Formula	Symmetry	Case	Method	Result
rhombohedral NbTi3C2N2	R3m, rhombohedral	P on the C site (next to 6 Ti), 1 in 8	HSE06	substitutional energy 1.59 eV
cubic Ti3TaSr4O12	Im-3m, cubic	neutral native O interstitial, 40-atom cell	PBEsol	D(E) averaged from about 0.4 eV below to about 0.4 eV above E_F 0.043 states/eV per atom
cubic Mo3V	Fm-3m, cubic	-	HISS	D(E) averaged from about 0.2 eV below to about 0.2 eV above E_F 0.391 states/eV per atom; average Fermi velocity 8.305 10⁵ m/s
hexagonal ordered W0.8Mo0.2N	P-6m2, hexagonal	Ta on the W site (site 1 of 2), 1 in 16	r2SCAN	lattice parameter a 2.865 Å; c-axis length 14.46 Å; average bond length at the dopant site (6 nearest neighbors) 2.200 Å; volume change per atom 0.470 %